Simulation summary

| crystal | symmetry | case | theory | remark | result |
|---|---|---|---|---|---|
| FeV₂ | P3̄m1 | (112̄0) surface, 8.1-Å-thick slab | BEEF-vdW | - | density of states within about 0.2 eV of the Fermi energy 1.121 states/eV per atom |
| NiAuSn2 | Pmmn | (100) surface, 7.7 Å film | DFT-PBEsol | - | density of states within about 0.2 eV of the Fermi energy 0.538 states/eV per atom |
| NbZr₂HfS₈ | C2/m | 2D slab, 1 ML | DFT (r2SCAN) | - | density of states within about 0.2 eV of the Fermi energy 0.328 states/eV per atom |
| SnLiS₂ | R3̄m | - | DFT (LDA) | - | density of states within about 0.2 eV of the Fermi energy 0.354 states/eV per atom; avg. Fermi velocity vF 5.086 10⁵ m/s |
| Sc₃SiSe₂ | C2/c | (010) surface, 17.2-Å-thick slab | TM | - | density of states within about 0.2 eV of the Fermi energy 0.414 states/eV per atom |
| Sn₂In₂AuSb | R3̄m | (112̄0) surface, 10.7-Å-thick slab | hybrid DFT (HSE06) | doubtful | density of states within about 0.2 eV of the Fermi energy 0.444 states/eV per atom |
| SnNbHf | I4/mmm | (001) surface, 22.7-Å-thick slab | DFT (LDA) | - | density of states within about 0.2 eV of the Fermi energy 0.520 states/eV per atom |
| CaPt2Ga2 | I4/mmm | (100) surface, 4.1 Å film | hybrid DFT (HSE06) | doubtful | density of states within about 0.2 eV of the Fermi energy 0.469 states/eV per atom |
| Ru3PtGeSi3 | P4mm | (110) surface, 6.3 Å film | DFT (r2SCAN) | - | density of states within about 0.2 eV of the Fermi energy 0.398 states/eV per atom |
| Mn3Sb2 | R-3m | - | vdW-DF-cx+SOC | - | density of states within about 0.2 eV of the Fermi energy 0.636 states/eV per atom; max. atomic spin moment ms 2.017 μB; largest single-atom μ_orb (magnitude) 0.039 μB |
| Mo₂Nb₂Zr | Cmcm | (001) surface, 9.3-Å-thick slab | DFT (LDA) | - | density of states within about 0.2 eV of the Fermi energy 1.169 states/eV per atom |
| Mo₃Nb₂Ti | Cmm2 | (010) surface, 4.5-Å-thick slab | DFT-PBEsol | - | density of states within about 0.2 eV of the Fermi energy 1.353 states/eV per atom |